| Formula | Symmetry | System | Method | Result |
|---|---|---|---|---|
| orthorhombic FeV₁₂Si₃ | Pmmm | - | r²SCAN + SOC | Fe orbital moment for magnetization along the b axis 0.027 μB; Fe orbital moment for magnetization along the c axis 0.028 μB |
| hexagonal Al₃AuIrNiZr₃ | P6̄ | 197Au Mössbauer resonance | DFT-r2SCAN | Au quadrupole splitting 2.06 mm/s; principal component of the electric field gradient at the gold site 19.4 ×10²¹ V/m²; asymmetry parameter η of the Au EFG tensor 0.00 |
| tetragonal Fe₂As (diiron arsenide) | P4/nmm | - | DFT-r2SCAN | lowest-energy plasmon 18.25 eV |
| tetragonal Al₂CS | I4̄2d | magnesium atom occupying an aluminum lattice site (MgAl) | DFT-HSE06 | (+/0) thermodynamic transition level above the valence band edge 0.35 eV; (+/0) thermodynamic transition level below the conduction band edge 2.17 eV |
| Te2SeO7 | Pmn21 | Nb on Te's site, in equilibrium with the phases into which the crystal would decompose | r²SCAN+rVV10 with HSE06 band edges | formation energy E_f of the defect with charge +1 for a Fermi level at the top of the valence band -0.88 eV; formation energy E_f of the defect with charge -1 for a Fermi level at the top of the valence band 2.52 eV |
| Ga contact on Cd₂SeTe(001) | - | - | DFT-r2SCAN | interface energy E_int 0.35 J/m² |
| Lu2MoO6 | C2/c | - | r²SCAN + SOC | undoped Seebeck coefficient at 900 K 867 uV/K |
| zinc-blende InSb | F-43m | interstitial Sb | DFT-HSE06 | (+/0) thermodynamic transition level above the valence band edge 0.21 eV; (+/0) thermodynamic transition level below the conduction band edge 0.15 eV |